We ran r2SCAN+rVV10 on rev-vdW-DF2 geometries on an ordered monolayer of the phosphonic acid C12H27O3P (R-PO(OH)2 → RPO3* + H2, R = dodecyl) on bare Cu(111) (3.64 molecules per nm², 1 per cell) (remark: not checked against measurements) and found that its reaction energy per molecule relative to the uncoated surface and gas-phase molecules (negative = favorable) is -1.53 eV and its work function of the surface without the monolayer is 4.95 eV.